Simulation summary

At the r2SCAN+rVV10 level, the reaction AlMe2* → AlMe* + Me* (further dissociation; following AlMe3 → AlMe2* + Me*; the grafted Al is bonded to two Si of the surface) on clean Si(100) with a buckled-dimer p(2×2) reconstruction (1.18 nm² supercell) shows a saddle-point distance R(C···Si) of the bond formed in the reaction of 2.32 angstrom, a TS bond length of the scissile Al-C bond of 2.11 angstrom and a transition-state ν_imag (lower bound) of 286 cm^-1. At the r2SCAN+rVV10 level, the ligand transfer F* + In(CH3)3 → CH3* + InF(CH3)2, which hands CH3 to a top Si atom (originally bonded to 3 N and 1 F) on β-Si3N4(0001) with F and NH coverages of 6.0 and 6.0 nm⁻², respectively (1.50 nm² surface cell) shows a carbon-silicon distance in the transition-state geometry, for the bond that forms of 2.22 angstrom, an indium-fluorine distance in the transition-state geometry, for the bond that forms of 2.20 angstrom, a r(In-C) at the TS, bond broken of 2.45 angstrom, a r(F-Si) at the TS, bond broken of 1.73 angstrom and a ν_imag of the transition state (lower bound) of 165 cm^-1.